Q: What does DFT (r2SCAN) give for tetragonal HgSiSr4 in I4mm (remark: the magnetic order is undecided)?
A: The net magnetic moment μ is 0.13 μ_B/atom.

Task: estimate the optB86b-vdW result for Bi2Te3·4H2O in Cm.
Answer: net magnetic moment μ 0.00 μ_B/atom

Task: estimate the r²SCAN+rVV10 result for Na2S3 in C2/c.
Answer: net magnetic moment μ 0.00 μ_B/atom

Q: What does r²SCAN+rVV10 give for rhombohedral Ca7Nb2O24Ti6 in R32?
A: The net magnetic moment μ is 0.00 μ_B/atom.

Q: What does r²SCAN+rVV10 give for triclinic YBiB15C11N15H26Te3 in P1?
A: The net magnetic moment μ is 0.00 μ_B/atom.

Q: What does PBE0 give for monoclinic O16Pb2Te7 in C2?
A: The net magnetic moment μ is 0.00 μ_B/atom.

Task: estimate the DFT (r2SCAN) result for Fe5Ni4Al in P4/m.
Answer: net magnetic moment μ 1.70 μ_B/atom

Task: estimate the r²SCAN+U result for La3YCr4O16 in P-4m2.
Answer: net magnetic moment μ 0.00 μ_B/atom

Q: What does hybrid DFT (HSE06) give for tetragonal AlCs2InO4 in I-4?
A: The net magnetic moment μ is 0.00 μ_B/atom.

Q: What does DFT (r2SCAN) give for spinel Al2MgS4?
A: The net magnetic moment μ is 0.00 μ_B/atom.

Q: What does DFT (r2SCAN) give for cubic Be5Ni3 in Im-3m?
A: The net magnetic moment μ is 0.00 μ_B/atom.

Q: What does DFT (r2SCAN) give for monoclinic B2Mg2O12WZr2 in C2?
A: The net magnetic moment μ is 0.00 μ_B/atom.

Task: estimate the DFT (r2SCAN) result for monoclinic O6SrV2 in C2/m.
Answer: net magnetic moment μ 0.00 μ_B/atom

Q: What does DFT (r2SCAN) give for rhombohedral O12Si3Te2 in R-3?
A: The net magnetic moment μ is 0.00 μ_B/atom.

Q: What does hybrid DFT (HSE06) give for monoclinic O4SbTa in Cc?
A: The net magnetic moment μ is 0.00 μ_B/atom.

Task: estimate the DFT (r2SCAN) result for ScInTe2 in R-3m.
Answer: net magnetic moment μ 0.00 μ_B/atom